Simulation summary

crystal; space group; functional; remark; top optical phonon [cm⁻¹]
TaPd2; I4/mmm; PET-MAD-S 1.6 (machine-learned potential); without LO-TO splitting; 218